- BaYCu2Ge2 in P-3m1: DFT-LDA DOS within ~0.2 eV of E$_F$ 0.412 states/eV per atom
- rhombohedral In$_5$N$_2$P$_2$As in R3m, biaxially strained by +2.4% in the (0001) plane, cell otherwise fixed: rev-vdW-DF2 DOS within ~0.2 eV of E$_F$ 0.092 states/eV per atom
- B11 AuTi: rMS-RPBEl DOS within ~0.2 eV of E$_F$ 0.518 states/eV per atom, average band velocity magnitude at E$_F$ 4.184 10⁵ m/s
- rhombohedral Hf$_2$InS (hafnium indium sulfide) in R3m: DFT (PBEsol) DOS within ~0.2 eV of E$_F$ 0.460 states/eV per atom, average band velocity magnitude at E$_F$ 4.583 10⁵ m/s, Hill-averaged shear modulus G$_H$ 50.19 GPa, polycrystalline Young's modulus (Hill) 132.2 GPa, second-order elastic constant C$_{11}$ 166.6 GPa, second-order elastic constant C$_{12}$ 76.54 GPa
- orthorhombic Zr$_2$CSi in Pmc2$_1$: r2SCAN+D3(BJ) DOS within ~0.2 eV of E$_F$ 0.226 states/eV per atom
- orthorhombic intermetallic MgZrCo in Cmcm, at 3 gigapascals: DFT-LDA DOS within ~0.2 eV of E$_F$ 0.618 states/eV per atom
- hexagonal HfVP (hafnium vanadium phosphide) in P$\bar{6}$2m: HISS DOS within ~0.2 eV of E$_F$ 0.178 states/eV per atom, near-E$_F$ spin polarization -54.97 %, maximum site-projected spin moment 1.709 Bohr magnetons
- monoclinic RbAgGaF$_6$ (rubidium silver gallium fluoride) in C2: DFT-LDA (remark: doubtful: the average over energy may be far from the value at the Fermi level itself, and can even change the other way) DOS within ~0.2 eV of E$_F$ 0.877 states/eV per atom
- cubic intermetallic MgHfIrAl in F$\bar{4}$3m: MS0 DOS within ~0.2 eV of E$_F$ 0.191 states/eV per atom, average band velocity magnitude at E$_F$ 3.146 10⁵ m/s
- tetragonal PtNi$_3$Si$_2$ (platinum nickel silicide) in P4mm: DFT-LDA DOS within ~0.2 eV of E$_F$ 0.198 states/eV per atom
- cubic intermetallic PdAu$_2$In in Fm$\bar{3}$m: DFT (PBEsol) DOS within ~0.2 eV of E$_F$ 0.329 states/eV per atom, average band velocity magnitude at E$_F$ 11.55 10⁵ m/s, energy difference ΔE with respect to the P4/mmm phase 66.53 meV atom⁻¹
- NiAs-type scandium monotelluride in P6$_3$/mmc: hybrid DFT (HSE06) DOS within ~0.2 eV of E$_F$ 0.538 states/eV per atom, average band velocity magnitude at E$_F$ 3.649 10⁵ m/s
- monoclinic intermetallic Pd$_3$PtIn$_4$ in Pm: HSE12s+SOC DOS within ~0.2 eV of E$_F$ 0.288 states/eV per atom
- Ba2FeInO6 in Fm-3m: PBEsol+U (remark: not the ground state) DOS within ~0.2 eV of E$_F$ 0.365 states/eV per atom, near-E$_F$ spin polarization -13.25 %, maximum site-projected spin moment 3.152 Bohr magnetons
- tetragonal Mo$_2$SrSi$_2$C in P4/mmm, shear strain of +2.4% between the [100] and [001] directions: vdW-DF3-opt1 DOS within ~0.2 eV of E$_F$ 0.483 states/eV per atom
- BaCaCu2Ag2 in P-3m1: WC DOS within ~0.2 eV of E$_F$ 0.371 states/eV per atom
- tetragonal intermetallic W$_2$Ga in I4/mcm: hybrid DFT (HSE06) DOS within ~0.2 eV of E$_F$ 0.435 states/eV per atom
- Pd2CuIn in P4/mmm: BLYP DOS within ~0.2 eV of E$_F$ 0.249 states/eV per atom, average band velocity magnitude at E$_F$ 6.007 10⁵ m/s
- tetragonal intermetallic FeCu$_2$Ga$_4$ in I4/mmm, -2% isotropic strain within the (100) plane: DFT (PBEsol) DOS within ~0.2 eV of E$_F$ 0.479 states/eV per atom, strain energy per atom 9.168 meV atom⁻¹, average in-plane normal stress (+ tensile, − compressive) -5.536 GPa
- trigonal intermetallic Nb$_4$W$_2$Mo$_3$ in P$\bar{3}$m1: DFT-LDA DOS within ~0.2 eV of E$_F$ 0.520 states/eV per atom
- Fe2Ni3Ag in P4/mmm: MS-PBEl DOS within ~0.2 eV of E$_F$ 0.720 states/eV per atom, near-E$_F$ spin polarization -60.47 %, maximum site-projected spin moment 2.818 Bohr magnetons
- NiAs-type CuSn: optB88-vdW DOS within ~0.2 eV of E$_F$ 0.353 states/eV per atom, average band velocity magnitude at E$_F$ 11.48 10⁵ m/s
- cubic Zr$_3$AlC (zirconium aluminum carbide) in Pm$\bar{3}$m: HSEsol DOS within ~0.2 eV of E$_F$ 0.333 states/eV per atom
- Al4NPSb2 in Pm: hybrid DFT (HSE06) DOS within ~0.2 eV of E$_F$ 0.073 states/eV per atom
- tetragonal intermetallic Ti$_2$PdNi$_3$Al$_2$ in P$\bar{4}$m2, shear strain of +3% between the [001] and [100] directions: hybrid DFT (HSE06) DOS within ~0.2 eV of E$_F$ 0.513 states/eV per atom, strain energy per atom 1.129 meV atom⁻¹, shear stress σ$_s$ 1.819 GPa
- L21 InPd$_2$Ti: LAK DOS within ~0.2 eV of E$_F$ 0.826 states/eV per atom, average band velocity magnitude at E$_F$ 3.300 10⁵ m/s
- tetragonal Zr$_2$SiAsTe$_2$ in P$\bar{4}$m2, with the lattice vectors of Zr$_2$GeAsTe$_2$: vdW-DF-cx DOS within ~0.2 eV of E$_F$ 0.294 states/eV per atom
- Cd2SeTe in Pmmn: SCAN DOS within ~0.2 eV of E$_F$ 0.068 states/eV per atom
- hexagonal intermetallic HfAgNiAl in P6$_3$mc: HSE12s DOS within ~0.2 eV of E$_F$ 0.463 states/eV per atom
- SrNiRuGe2 in I-4m2, +3% biaxial strain in the (001) plane: AM05 DOS within ~0.2 eV of E$_F$ 0.562 states/eV per atom, strain energy per atom 16.85 meV atom⁻¹, average in-plane normal stress (+ tensile, − compressive) 4.332 GPa
- tetragonal intermetallic CdPdAu$_6$ in I4/mmm, at 6 gigapascals: DFT-LDA DOS within ~0.2 eV of E$_F$ 0.279 states/eV per atom
- hexagonal Pt$_3$Fe$_3$Sb$_2$As in P$\bar{6}$: hybrid DFT (HSE06) DOS within ~0.2 eV of E$_F$ 0.329 states/eV per atom, near-E$_F$ spin polarization -1.41 %, maximum site-projected spin moment 3.150 Bohr magnetons